r²SCAN+rVV10 predicts that perovskite BaTiO3 with 1 Sc for Ti and 1 interstitial H in 8 formula units (lowest arrangement found, stress-free, space group P1, pseudocubic axes a ≤ b ≤ c) (remark: not checked against measurements; the cell is polar, so this may be a frozen ferroelectric's response; includes local shifts around the defects) has an ionic polarization from formal charges of 17.1 μC/cm².

PBEsol gives Ruddlesden-Popper Sr5Ti4O13 with 1 Sn for Ti in 2 formula units (stress-free, space group P1, the ideal Ruddlesden-Popper cell's axes a ≤ b) (remark: not checked against measurements; functionals disagree on whether it's polar; the cell is polar, so this may be a frozen ferroelectric's response; includes local shifts around the defects) an ionic polarization from formal charges of 1.6 μC/cm².

r²SCAN+rVV10 gives perovskite SrTiO3 with 4 Ba for Sr in 8 formula units (one quasi-random cell, (110) film clamped to the lattice of SrRuO3, space group Ama2, pseudocubic axes a ≤ b) (remark: not checked against measurements; functionals give different space groups; for one orientation of the dopants; the cell is polar, so this may be a frozen ferroelectric's response; omits the quantum motion that keeps real SrTiO3 non-polar; includes local shifts around the defects) an ionic polarization from formal charges of 16.3 μC/cm².

r²SCAN+rVV10 gives SrZrO<sub>3</sub> perovskite with 2 Ga on Zr sites and 1 oxygen vacancy per 8 f.u. (most stable configuration found, relaxed to zero stress, Amm2, a<sub>pc</sub> ≤ b<sub>pc</sub> ≤ c<sub>pc</sub>) (remark: not checked against measurements; the cell is polar, so this may be a frozen ferroelectric's response; includes local shifts around the defects) an ionic polarization from formal charges of 1.0 μC/cm².